We ran RPBE ΔSCF on r2SCAN+rVV10 geometries on a surface Rh atom (bonded to H and 9 Rh, and to Si of the adsorbate; 0.1 Å above the adsorbate-free surface's top heavy atom; one of 3 alike) beside reacted SiH3(NEt2) (split into C4H10NSi (on Rh) and 3 × H (on Rh)) on bare Rh(111) (coverage 1.01 per nm²) (remark: its lab check passed, but had no case like this; other products may be lower) and found that its core-level Rh 3d5/2 binding energy (from the Fermi level, calibrated to one measured line) is 307.01 eV and its core-level Rh 3d5/2 binding-energy shift (relative to the substrate's own line) is -0.21 eV.